We ran GW (G0W0@PBE) on Al3AsPSb (space group P3m1) (uniaxially strained by -2% along [11-20]) and found that its computed Eg (direct) is 1.031 eV.

We ran RPBE on C2SiW (space group P3m1) and found that its computed band gap Eg is 0.00 eV.

We ran PET-MAD-S 1.6 (machine-learned potential) on zincblende Si0.5Sn0.5 and found that its Voigt–Reuss–Hill shear modulus is 27.44 GPa, its VRH Young's modulus is 71.12 GPa, its ΔE relative to P3m1 is 26.45 meV per atom, its Poisson's ratio (Voigt–Reuss–Hill average) is 0.296, its calculated Vickers hardness (empirical relation) is 4.143 GPa and its polycrystalline longitudinal sound velocity is 4.614 km s⁻¹.

We ran DFT (PBE) on KIn2CP (space group P4mm) and found that its wavenumber of the lowest-lying optical phonon at the Brillouin zone centre (negative if imaginary) is 58.82 1/cm.

We ran TPSS on ordered AlAs0.875Sb0.125 (space group Pm) (uniaxially strained by -2.4% along [010]) and found that its computed band gap Eg is 1.14 eV.

When Ga2Al2P3As (space group Amm2) is calculated with DFT (PBE), the lattice constant a is 3.937 Å, the unit-cell edge length b is 7.871 Å, the lattice constant c is 11.11 Å, the D_calc is 3.484 g cm⁻³, the mean nearest-neighbour (NN) spacing is 2.394 Å and the shortest bond length from Al to its first coordination sphere is 2.375 Å.

When Al3N4Y (space group Pm-3m) (in the unit cell of ScAl3N4) is calculated with GW (G0W0@PBE), the computed Eg (direct) is 2.717 eV.

We ran DFT (PBEsol) on In2GaAlO6 (space group R3) and found that its volume per atom is 10.6 Å3/atom.

We ran DFT (PBE) on AgCoCu4 (space group Pm) and found that its magnetization M is 0.23 μB per atom.

We ran DFT (PBE) on SrCaHfBiO6 (space group F-43m) and found that its DOS within ~0.2 eV of EF is 0.218 states/eV per atom.

We ran SevenNet-l3i5 (machine-learned potential) on Ag9InSbSn (space group P4mm) and found that its Voigt–Reuss–Hill shear modulus is 10.56 GPa, its VRH Young's modulus is 30.29 GPa, its elastic stiffness c11 is 93.04 GPa, its elastic stiffness c12 is 68.82 GPa, its elastic stiffness c13 is 68.37 GPa and its elastic stiffness c33 is 91.94 GPa.

When thortveitite-type As2Ca2O7 (space group C2/m) is calculated with DFT (r2SCAN), the CBM effective mass is 0.53 mₑ.

When ordered AlAs0.5Sb0.5 (space group R3m) (uniaxially strained by +2% along [11-20]) is calculated with PET-MAD-S 1.6 (machine-learned potential), the E_strain is 2.511 meV per atom and the uniaxial tensile stress (negative in compression) is 1.572 GPa.

We ran SevenNet-0 (machine-learned potential) on Fe2Co2PtNi3 (space group Pmm2) (remark: without LO-TO splitting) and found that its highest-frequency Γ mode without LO–TO splitting is 238 1/cm.

We ran DFT (PBEsol) on HfMoFe2Sb2 (space group R3m) (+1.5% biaxial strain in the (0001) plane) and found that its computed Eg (direct) is 0.412 eV.

When Ga7BAs8 (space group Pm) is calculated with DFT (r2SCAN), the B-site bond length averaged over the 4 nearest neighbours is 2.136 Å.

We ran DFT (PBE) on Ge2IrNi (space group Pmn2_1) (+1% (001) biaxial strain) and found that its E_strain is 2.210 meV per atom and its mean in-plane stress (negative in compression) is 2.277 GPa.

We ran MACE-MPA-0 (machine-learned potential) on ordered Na0.5K1.5S (space group Fd-3m) and found that its elastic stiffness c11 is -11.56 GPa, its elastic stiffness c12 is 24.47 GPa and its elastic stiffness c44 is 9.84 GPa.

When Al3AsSb2 (space group P3m1) is calculated with DFT (LDA), the volume per atom is 26.3 Å3/atom.

We ran DFT (PBE) on Al2NP (space group R3m) (-1.5% (0001) biaxial strain) and found that its lattice strain perpendicular to the (0001) planes is 0.779 %.

When MoReS2Te2 (space group P3m1) (+1% (0001) biaxial strain) is calculated with PBE+D3(BJ), the DOS within ~0.4 eV of EF is 0.481 states/eV per atom, the E_strain is 1.924 meV per atom and the mean in-plane stress (negative in compression) is 1.506 GPa.

We ran DFT (PBE) on CaCdF4 (space group P4/mmm) (+1.6% (100) biaxial strain) and found that its lattice constant c is 5.582 Å, its D_calc is 4.502 g cm⁻³, its mean nearest-neighbour (NN) spacing is 2.371 Å, its shortest bond length from F to its first coordination sphere is 2.371 Å, its largest F–ligand distance in the first coordination shell is 2.414 Å and its lattice strain perpendicular to the (100) planes is -1.597 %.

When Li3O4P (space group I4/mmm) is calculated with SevenNet-0 (machine-learned potential), the Voigt–Reuss–Hill shear modulus is 81.55 GPa, the VRH Young's modulus is 190.1 GPa, the elastic stiffness c11 is 252.3 GPa, the elastic stiffness c12 is 62.53 GPa, the elastic stiffness c13 is 56.19 GPa and the elastic stiffness c33 is 94.45 GPa.

When B3CoNi2 (space group Amm2) is calculated with BLYP, the volume per atom is 8.4 Å3/atom.